r²SCAN gives Hf5Ir3Sc2 (No. 127) a ρ of 12.59 g/cc, a decomposition energy (negative if stable) of 72 meV per atom, a cohesive energy of 6.82 eV/atom and a DOS at EF of 0.65 per eV per atom.
r2SCAN+rVV10 gives ClSe3Tl (No. 3) a ρ of 5.23 g/cc and a cohesive energy of 2.75 eV/atom.
r²SCAN predicts that MgIn2Te4 (magnesium indium telluride) (No. 82) has a ρ of 5.01 g/cc, a decomposition energy (negative if stable) of -11 meV per atom and a cohesive energy of 2.87 eV/atom. Experiment gives MgIn2Te4 (β-Cu2HgI4 type, I-42m) a density of 5.39 g/cm³.
r²SCAN gives AsIrTe (No. 198) a ρ of 10.98 g/cc, a decomposition energy (negative if stable) of -52 meV per atom and a cohesive energy of 4.59 eV/atom. Experiment gives AsIrTe (pyrite type, Pa-3) a density of 11.19 g/cm³ (298 K, X-ray density).
r²SCAN gives Ba5O15Ti2Zr3 (No. 166) a ρ of 6.17 g/cc, a decomposition energy (negative if stable) of 2 meV per atom and a cohesive energy of 6.69 eV/atom.
r2SCAN+rVV10 gives F4OPbTi (No. 5) a ρ of 6.34 g/cc, a decomposition energy (negative if stable) of 73 meV per atom and a cohesive energy of 5.20 eV/atom.
r²SCAN gives Pd6PrSi4 (No. 187) a ρ of 8.62 g/cc, a decomposition energy (negative if stable) of 22 meV per atom and a DOS at EF of 0.42 per eV per atom.
r²SCAN gives Ge2O7SrZn2 (No. 15) a ρ of 4.89 g/cc, a decomposition energy (negative if stable) of 18 meV per atom and a cohesive energy of 4.76 eV/atom.
r²SCAN gives NaCaScF6 (P3) (no spin) a ρ of 3.67 g/cc and a cohesive energy of 5.34 eV/atom.
r²SCAN predicts that gruzdevite (Cu6Hg3S12Sb4) has a ρ of 5.66 g/cc, a decomposition energy (negative if stable) of 16 meV per atom and a cohesive energy of 3.11 eV/atom. Measurements on Cu6Hg3S12Sb4 (R3) find a density of 5.88 g/cm³ (gruzdevite, calculated from X-ray cell).
r2SCAN+rVV10 gives F6Hg2NeSb (No. 2) a ρ of 6.25 g/cc, a cohesive energy of 2.78 eV/atom and a DOS at EF of 0.038 per eV per atom.
r²SCAN gives orthorhombic bismuth tantalate a ρ of 9.06 g/cc, a decomposition energy (negative if stable) of -32 meV per atom and a cohesive energy of 6.03 eV/atom. As measured, BiTaO4 (phase not stated) has a density of 9.149 g/cm³ (from XRD lattice parameters).
r²SCAN predicts that AlAs4CuGe2 (No. 82) has a ρ of 5.02 g/cc, a decomposition energy (negative if stable) of 4 meV per atom and a cohesive energy of 3.54 eV/atom.
r²SCAN predicts that Pd2Sn2ThY (No. 156) has a ρ of 9.08 g/cc, a decomposition energy (negative if stable) of 47 meV per atom, a cohesive energy of 5.05 eV/atom and a DOS at EF of 0.46 per eV per atom.
r²SCAN gives InPd2Yb2 (No. 127) a ρ of 10.27 g/cc, a decomposition energy (negative if stable) of 1 meV per atom, a cohesive energy of 3.76 eV/atom and a DOS at EF of 0.82 per eV per atom.
r2SCAN+rVV10 gives Cl2NTa (No. 44) a ρ of 5.34 g/cc, a decomposition energy (negative if stable) of 439 meV per atom and a cohesive energy of 5.02 eV/atom.
r²SCAN gives Li2Sn2Te3 (R-3m) a ρ of 5.23 g/cc, a decomposition energy (negative if stable) of 40 meV per atom and a cohesive energy of 2.98 eV/atom.
r²SCAN gives CaIn6P6 (No. 166) (spin polarization neglected) a ρ of 4.58 g/cc and a cohesive energy of 3.32 eV/atom.
r²SCAN predicts that As4BaCu4Ra (No. 123) has a ρ of 7.17 g/cc, a decomposition energy (negative if stable) of 1 meV per atom, a cohesive energy of 3.64 eV/atom and a DOS at EF of 0.44 per eV per atom.
r²SCAN predicts that OsTa2 (No. 139) has a ρ of 18.41 g/cc, a decomposition energy (negative if stable) of 24 meV per atom, a cohesive energy of 8.36 eV/atom and a DOS at EF of 0.58 per eV per atom.
optB86b-vdW predicts that Ta2TcSbS6 (C2/m) has a ρ of 6.40 g/cc and a decomposition energy (negative if stable) of -6 meV per atom.
r2SCAN+rVV10 gives K2O7Ti3 (No. 39) a ρ of 2.25 g/cc, a decomposition energy (negative if stable) of 144 meV per atom and a cohesive energy of 5.99 eV/atom.
rev-vdW-DF2 gives TlPbI3 (thallium lead iodide) (No. 63) a ρ of 6.40 g/cc and a decomposition energy (negative if stable) of 0 meV per atom. Experiment gives it a density of 6.6 g/cm³ (measured density).
r²SCAN gives ThAuSn (P3m1) a ρ of 11.66 g/cc, a decomposition energy (negative if stable) of 14 meV per atom, a cohesive energy of 4.94 eV/atom and a DOS at EF of 0.57 per eV per atom.
r²SCAN gives Al4CN4Nb (No. 156) a ρ of 4.18 g/cc, a decomposition energy (negative if stable) of 86 meV per atom, a cohesive energy of 6.10 eV/atom and a DOS at EF of 0.08 per eV per atom.
r²SCAN gives RbI2 (P-1) a ρ of 3.88 g/cc, a decomposition energy (negative if stable) of 46 meV per atom and a cohesive energy of 2.22 eV/atom.
r²SCAN predicts that KPtP (P-6m2) has a ρ of 6.15 g/cc, a decomposition energy (negative if stable) of 130 meV per atom, a cohesive energy of 3.93 eV/atom and a DOS at EF of 0.72 per eV per atom.
r2SCAN+rVV10 gives HgZnSiTe4 (I-4) a ρ of 6.22 g/cc, a decomposition energy (negative if stable) of 22 meV per atom and a cohesive energy of 2.69 eV/atom.
r2SCAN+rVV10 gives ThTe (Pm-3m) a ρ of 10.50 g/cc, a decomposition energy (negative if stable) of -93 meV per atom, a cohesive energy of 5.71 eV/atom and a DOS at EF of 0.42 per eV per atom. In the lab, it shows a density of 10.63 g/cm³ (CsCl type, X-ray density).
r²SCAN predicts that zircon-type cerium(IV) silicate has a ρ of 5.06 g/cc, a decomposition energy (negative if stable) of 22 meV per atom and a cohesive energy of 6.68 eV/atom.
r2SCAN+rVV10 gives Na2P2Pd (No. 63) a ρ of 3.41 g/cc and a cohesive energy of 3.28 eV/atom.
r2SCAN+rVV10 predicts that half-Heusler HfPtSn has a ρ of 12.93 g/cc, a decomposition energy (negative if stable) of -221 meV per atom and a cohesive energy of 6.51 eV/atom.